First-principles data

corundum-type Mg₄Ta₂O₉ (space group P-3c1); r2SCAN meta-GGA; average second-order on-site IFC of Mg atoms 163 N/m; average second-order on-site IFC of Ta atoms 597 N/m; average second-order on-site IFC of O atoms 236 N/m
tetragonal Al1 In2 Sb3 (space group I-4m2); r2SCAN+rVV10; average second-order on-site IFC of In atoms 117 N/m; average second-order on-site IFC of Al atoms 119 N/m; average second-order on-site IFC of Sb atoms 136 N/m
tetragonal Ag2 O5 Si1 Ti1 (space group P4/nmm); r2SCAN meta-GGA; average second-order on-site IFC of Ag atoms 48 N/m; average second-order on-site IFC of Ti atoms 456 N/m; average second-order on-site IFC of Si atoms 685 N/m; average second-order on-site IFC of O atoms 262 N/m
monoclinic Al1 Bi1 Cl6 (space group P2₁/c); r2SCAN+rVV10; average second-order on-site IFC of Bi atoms 143 N/m; average second-order on-site IFC of Al atoms 261 N/m; average second-order on-site IFC of Cl atoms 88 N/m
triclinic SmBO₃; r2SCAN meta-GGA; average second-order on-site IFC of Sm atoms 232 N/m; average second-order on-site IFC of B atoms 620 N/m; average second-order on-site IFC of O atoms 315 N/m
FeI2 (space group C2/m); r2SCAN+U+rVV10; average second-order on-site IFC of Fe atoms 63 N/m; average second-order on-site IFC of I atoms 62 N/m
monoclinic P8 Sr5 (space group C2/m); r2SCAN+rVV10; average second-order on-site IFC of Sr atoms 80 N/m; average second-order on-site IFC of P atoms 149 N/m
cubic Ba2 Si1 (space group Fm-3m); r2SCAN meta-GGA; average second-order on-site IFC of Ba atoms 38 N/m; average second-order on-site IFC of Si atoms 47 N/m
L12 TaRh₃; r2SCAN meta-GGA; average second-order on-site IFC of Ta atoms 172 N/m; average second-order on-site IFC of Rh atoms 207 N/m
orthorhombic Mg1 Ni1 O4 Sn1 (space group Imma); r2SCAN+U; average second-order on-site IFC of Mg atoms 179 N/m; average second-order on-site IFC of Ni atoms 209 N/m; average second-order on-site IFC of Sn atoms 450 N/m; average second-order on-site IFC of O atoms 213 N/m
hexagonal Au1 Ga1 Mg1 (space group P-62m); r2SCAN meta-GGA; average second-order on-site IFC of Mg atoms 62 N/m; average second-order on-site IFC of Au atoms 86 N/m; average second-order on-site IFC of Ga atoms 82 N/m
tetragonal Ag1 Hf2 (space group I4/mmm); r2SCAN meta-GGA; average second-order on-site IFC of Hf atoms 166 N/m; average second-order on-site IFC of Ag atoms 59 N/m